Computed values

Crystal; System; Theory; Longest Sc-C bond length within the adsorbate [Å]; C-C bond length within the adsorbate [Å]; Sc-Cl bond length within the adsorbate [Å]
ScCp2Cl adsorbed on Al/Sc-terminated Al3Sc(111) precovered with 3.4 CH3CH(CH2)CH3 per nm²; 2.03 nm² cell; rev-vdW-DF2; 2.49; 1.42; 2.40